First-principles data

formula	case	theory	remark	lg(k/s⁻¹) at 200 °C	lg(k/s⁻¹) at 300 °C	lg(k/s⁻¹) at 400 °C
N penetration into Rh(111)	N areal density 1.8 nm⁻², initial state: most stable surface site, final state: most stable subsurface site no deeper than 2.15 Å	r2SCAN+rVV10 + harmonic transition-state theory on rescaled rev-vdW-DF2 geometries and vibrations	the slab may have a lower magnetic state	-3.1	-0.3	1.7